Formula; Symmetry; System; Method; Remark; Substitution energy [eV]
Sc4As3Te; P63/mmc; Ni substituting for As (site 1 of 2), 1 in 18; DFT-r2SCAN; -; 4.09
epsilon-Ti2N; P42/mnm; Nb substituting for Ti, 1 in 16; rev-vdW-DF2; doubtful: it includes the strain energy of another functional's geometry; 0.72
Al2 Cu1 Ga3 O8; No. 44; F substitutional on O (F_O) (next to 2 Al and 2 Ga), 1 in 16; r2SCAN+rVV10; -; 1.58
As1 F6 H2 Li1 O1; No. 74; Ag substitutional on Li (Ag_Li), 1 in 4; DFT-r2SCAN; -; 4.14
Pd3 Ta2; No. 139; Nb substitutional on Ta (Nb_Ta), 1 in 10; r2SCAN+SOC; doubtful: it includes the strain energy of another functional's geometry; -0.05
Mg2HfZrN4; P2/m; Ga substituting for Mg (site 1 of 2), 1 in 8; DFT-HSE06; -; 2.92
M'-YTaO4; P2/c; Nb substituting for Y, 1 in 4; PET-OMat-S (machine-learned potential); -; 5.29
S8 Se2 Sn5; No. 164; As substitutional on S (As_S) (site 3 of 4), 1 in 24; r2SCAN+rVV10; -; 2.19
β-MoGe2; -; Sb substitutional on Ge (Sb_Ge), 1 in 18; DFT-PBEsol; -; 0.98
Ca1 Fe1 La1 O6 Sn1; No. 7; Cl substitutional on O (Cl_O) (site 6 of 6), 1 in 24; DFT-HSE06; not the ground state; 2.97
pinchite (Hg5O4Cl2); -; S substitutional on O (S_O), 1 in 16; DFT-PBEsol; -; 0.46
Au1 O1 P2 Y2; No. 12; Cl substitutional on O (Cl_O), 1 in 6; SevenNet-0 (machine-learned potential); -; 2.88
hexagonal TaB2; -; Ti substitutional on Ta (Ti_Ta), 1 in 8; TPSS; doubtful: it includes the strain energy of another functional's geometry; -1.51
Te8 Ti1 Zr3; -; Cl substitutional on Te (Cl_Te) (next to 1 Ti and 2 Zr) in a sheet, 1 in 24; SevenNet-0 (machine-learned potential); -; -1.33
Sb2 Sn1 Zn1; No. 122; Na substitutional on Zn (Na_Zn), 1 in 8; r2SCAN+SOC; doubtful: it includes the strain energy of another functional's geometry; 0.68
Co2 Mo3 Ru1 Si3; No. 156; Ga substitutional on Si (Ga_Si) (next to 3 Co, 3 Mo, 1 Ru and 3 Si), 1 in 12; DFT (LDA); doubtful: it includes the strain energy of another functional's geometry; 0.64
Rh3 W1; No. 194; Ir substitutional on Rh (Ir_Rh), 1 in 18; DFT-r2SCAN; -; -0.15
B2 Ca3 Ge1 Pd9; No. 147; La substitutional on Ca (La_Ca) (12-fold site), 1 in 9; PET-OMAD-S (machine-learned potential); -; -0.13
Hg2Mo2O7; P-1; Ta substituting for Mo (site 1 of 2), 1 in 8; DFT-HSE06; -; -0.78
YCd2BiO6; R3; W substituting for Bi, 1 in 4; DFT-r2SCAN; -; -4.75
ferroelectric LiNbO3; R3c; Ag substituting for Li, 1 in 8; DFT-HSE06; doubtful: it includes the strain energy of another functional's geometry; 4.14
Cu2O; Pn-3m; Sn substituting for Cu, 1 in 16; DFT-PBEsol; -; 0.37
C3 N4 Ti8; No. 12; P substitutional on C (P_C) (site 2 of 2), 1 in 6; DFT-HSE06; -; 2.09
SnSiGe2; P-4m2; P substituting for Ge (next to 4 Si), 1 in 16; DFT-r2SCAN; doubtful; 0.33